Computed values

| Formula | Symmetry | Case | Functional | Result |
|---|---|---|---|---|
| Ca₂Pd₄SnGeSi₂ | P4mm | 1:1 superlattice | optB88-vdW | near-Fermi-level density of states (DOS, window half-width ≈ 0.4 eV) 0.507 states/eV per atom |
| VTe₂ | P3̄m1 | - | HSE06 | near-Fermi-level density of states (DOS, window half-width ≈ 0.4 eV) 0.407 states/eV per atom; degree of spin polarisation around EF 36.58 %; maximum site-projected spin moment 1.951 Bohr magnetons |
| Ca3Zn | P4/mmm | - | BEEF-vdW | near-Fermi-level density of states (DOS, window half-width ≈ 0.4 eV) 0.952 states/eV per atom |
| TaIr₅ | C2/m | - | r2SCAN | near-Fermi-level density of states (DOS, window half-width ≈ 0.4 eV) 0.789 states/eV per atom |
| Ti₄CrWAl₂Ga₂ | Pm | 4:4 superlattice | LDA | near-Fermi-level density of states (DOS, window half-width ≈ 0.4 eV) 0.725 states/eV per atom; degree of spin polarisation around EF -16.93 % |
| Y₂RuZnB | P4/mmm | - | r2SCAN+SOC | near-Fermi-level density of states (DOS, window half-width ≈ 0.4 eV) 0.520 states/eV per atom |
| HfTiS₄ | P3̄m1 | 2:2 superlattice | LDA | near-Fermi-level density of states (DOS, window half-width ≈ 0.4 eV) 0.450 states/eV per atom |
| Ni₂C | P6₃/mmc | - | r2SCAN | near-Fermi-level density of states (DOS, window half-width ≈ 0.4 eV) 0.243 states/eV per atom |
| Lu₂NiIrAl₄ | C2/m | 2:2 superlattice | SG4 | near-Fermi-level density of states (DOS, window half-width ≈ 0.4 eV) 0.487 states/eV per atom |
| Co2TiSi2 | I4/mmm | - | BEEF-vdW | near-Fermi-level density of states (DOS, window half-width ≈ 0.4 eV) 0.670 states/eV per atom |
| CdZr3 | I4/mmm | - | BLYP | near-Fermi-level density of states (DOS, window half-width ≈ 0.4 eV) 1.017 states/eV per atom |
| Cu₂PdAuSn₂ | I4mm | 1:1 superlattice | PBEsol | near-Fermi-level density of states (DOS, window half-width ≈ 0.4 eV) 0.318 states/eV per atom; max. Γ phonon freq. (computed cell) 197.8 cm^-1 |